DFT results

Compound & Symmetry & Functional & Ca 3d contribution to N(E_F) in states per eV per Ca atom & La 5d contribution to N(E_F) in states per eV per La atom & La 4f contribution to N(E_F) in states per eV per La atom & Co 3d contribution to N(E_F) in states per eV per Co atom \\
\hline
CaLaCo intermetallic & C2/m & r²SCAN+rVV10 & 0.33 & 0.97 & 0.069 & 0.50 \\